Simulation summary

Q: What does LAK on r²SCAN geometries give for a Ga atom (bonded to 5 O; 3.53 Å from the defect) at interstitial H (charge +1; as a hydroxyl; nearest metals Zn at 2.5 Å, Zn at 2.5 Å, In at 2.8 Å, Zn at 3.4 Å and In at 3.5 Å) in low-density amorphous InGaZnO<sub>4</sub> (5.53 g/cm³) (remark: such values missed their lab check; a learned potential made the glass)?
A: The quadrupole coupling C_Q of ⁷¹Ga is -13.8 MHz.